Computed values

3C-carborundum (F-43m), P_Si-B_C complex, minimum-energy configuration at every charge state by r2SCAN (remark: not checked against measurements) => lowest principal value of the elastic dipole (positive if it expands the crystal) (charge 0) 3.5 eV, middle principal value of the elastic dipole (positive if it expands the crystal) (charge 0) 3.5 eV, highest principal value of the elastic dipole (positive if it expands the crystal) (charge 0) 3.8 eV